We ran PBE on orthorhombic zinc metasilicate (Ibam) (uniaxial strain ∥ [001]: +1.2%) and found that its conduction-band effective mass is 0.45 m_0.
When a sheet of WSe2 (+1% biaxial strain in its plane) is calculated with PBEsol, the conduction-band effective mass is 0.32 m_0.
We ran PBEsol on cubic ZnN2O6 (Pa-3) (-3% isotropic strain within the (110) plane) and found that its conduction-band effective mass is 6.55 m_0.
We ran GFN1-xTB (tight binding) on ZrSi5N8 (I-4) and found that its conduction-band effective mass is 4.13 m_0.
When monoclinic SnZn2SiO6 (P21/c) is calculated with PBEsol, the conduction-band effective mass is 0.24 m_0.
We ran PBE+D3(BJ) on Na2O (Pnma) and found that its conduction-band effective mass is 0.29 m_0.
We ran revPBE on hexagonal LiCaAs (P-62m) and found that its conduction-band effective mass is 0.30 m_0.
When orthorhombic GaAlCu2O4 (Imm2) (-0.5% isotropic strain within the (001) plane) is calculated with PBEsol, the conduction-band effective mass is 0.56 m_0.